When the surface reaction CHC_ads → C2_ads + H_ads on IrAl(110), Al/Ir termination is calculated with harmonic transition-state theory on r²SCAN+rVV10//rev-vdW-DF2 (remark: the same calculation in rev-vdW-DF2 missed its lab check on barriers), the log10 of the forward rate constant in s⁻¹ at 200 °C is 3.0, the log10 of the forward rate constant in s⁻¹ at 300 °C is 4.8, the log10 of the forward rate constant in s⁻¹ at 400 °C is 6.1 and the log10 of the reverse rate constant in s⁻¹ at 300 °C, per site at unit coverages is 3.0.

We ran r²SCAN + harmonic transition-state theory on ordinary oxygen site in the vicinity of the interface of amorphous Al2O3 on amorphous InGaZn4O7 (0.2 Å into the amorphous Al2O3 from interface 1, total charge +1, reaction: O-H → H on another O, sought towards the channel's middle) (remark: one path at one site in one model; the reactants have a lower arrangement; only H's modes are counted; no tunnelling; not checked against measurements) and found that its deuterium kinetic isotope effect (kH/kD) on the forward rate constant at 125 °C is 3.8 and its deuterium kinetic isotope effect (kH/kD) on the forward rate constant at 400 °C is 2.4.

When a P atom (bonded to 3 H, and to Al of the surface) of intact adsorbed PH3 on bare Al(111) slab (coverage 0.91 per nm²) is calculated with RPBE ΔSCF on r²SCAN+rVV10 geometries (remark: its lab check passed, but had no case like this), the binding energy Eb of the phosphorus 2p3/2 level with respect to the Fermi energy after calibration to one experimental line is 131.29 eV.

We ran GGA-PBEsol on a single Ir adatom on W(110) under 3% of biaxial tension (remark: not checked against measurements) and found that its Ea for hopping along the fast-diffusion direction is 0.880 eV.